Calculated properties

## trigonal Al1 Ga2 Pd2 (P-3m1, #164)
GAM results
calculated band gap: 0.00 eV